Simulation summary

r2SCAN + SOC predicts that RhPd12Pt3 (space group P4/mmm) has an orbital magnetic moment of rhodium with spins along c of 0.121 μ_B and a m_orb(Rh) for M ∥ a of 0.113 μ_B.

r2SCAN + SOC gives Y2MnGaC (space group P4/mmm) an orbital magnetic moment of manganese with spins along c of 0.008 μ_B and a m_orb(Mn) for M ∥ a of 0.003 μ_B.

r2SCAN + SOC gives MnFe2Co3 (space group P4/mmm) an orbital magnetic moment of manganese with spins along c of 0.012 μ_B, an orbital magnetic moment of iron with spins along c of 0.049 μ_B, a m_orb(Mn) for M ∥ a of 0.013 μ_B and a m_orb(Fe) for M ∥ a of 0.049 μ_B.

r2SCAN + SOC predicts that Li3SrFeN3 (space group R-3) has an orbital magnetic moment of nitrogen with spins along c of 0.006 μ_B and a m_orb(Fe) for M ∥ a of 0.018 μ_B.

r2SCAN + SOC gives MoFe2Ni (space group I-4m2) an orbital magnetic moment of molybdenum with spins along c of 0.018 μ_B and a m_orb(Mo) for M ∥ a of 0.003 μ_B.

r2SCAN + SOC predicts that Cu2MnCr3Se8 (space group R-3m) has an orbital magnetic moment of manganese with spins along c of 0.022 μ_B, an orbital magnetic moment of chromium with spins along c of -0.004 μ_B, a m_orb(Mn) for M ∥ a of 0.024 μ_B and a m_orb(Cr) for M ∥ a of -0.006 μ_B.

r2SCAN + SOC predicts that CrFe4Co10Ge5 (space group R-3m) has an orbital magnetic moment of chromium with spins along c of -0.011 μ_B and a m_orb(Cr) for M ∥ a of -0.007 μ_B.

r2SCAN + SOC predicts that Mn2CoRh9 (space group P4/mmm) has an orbital magnetic moment of manganese with spins along c of 0.022 μ_B and a m_orb(Mn) for M ∥ a of 0.025 μ_B.

r2SCAN + SOC gives C2H8Cl2MnN4O2 (space group Iba2) a m_orb(Mn) for M ∥ b of 0.004 μ_B and a m_orb(Mn) for M ∥ a of 0.003 μ_B.

r2SCAN + SOC predicts that Ta2Mn3Ge (space group P6_3/mmc) has an orbital magnetic moment of tantalum with spins along c of -0.015 μ_B, an orbital magnetic moment of manganese with spins along c of 0.005 μ_B and a m_orb(Mn) for M ∥ a of 0.014 μ_B.

r2SCAN + SOC gives Ti2VPt9 (space group P4/mmm) an orbital magnetic moment of titanium with spins along c of -0.016 μ_B, an orbital magnetic moment of vanadium with spins along c of 0.019 μ_B and a m_orb(Ti) for M ∥ a of -0.010 μ_B.

r2SCAN + SOC gives CoP (space group Pnma) a m_orb(Co) for M ∥ b of 0.003 μ_B and an orbital magnetic moment of cobalt with spins along c of 0.003 μ_B.

r2SCAN + SOC gives Sc2FeAgC (space group P4/mmm) an orbital magnetic moment of iron with spins along c of 0.050 μ_B and a m_orb(Fe) for M ∥ a of 0.024 μ_B.

r2SCAN + SOC gives V6FeRu5 (space group Immm) a m_orb(Fe) for M ∥ a of 0.039 μ_B and an orbital magnetic moment of iron with spins along c of 0.039 μ_B.

r2SCAN + SOC gives CoFeS4 (space group P2/m) an orbital contribution to the Co magnetic moment with spins oriented along [0.85 0 1] of 0.046 μ_B, an orbital contribution to the Fe magnetic moment with spins oriented along [0.85 0 1] of 0.002 μ_B, an orbital contribution to the Co magnetic moment with spins oriented along [1 0 −0.57] of 0.030 μ_B and an orbital contribution to the Fe magnetic moment with spins oriented along [1 0 −0.57] of 0.009 μ_B.

r2SCAN + SOC predicts that MnRh5 (space group P4/mmm) has an orbital magnetic moment of manganese with spins along c of 0.019 μ_B and a m_orb(Mn) for M ∥ a of 0.029 μ_B.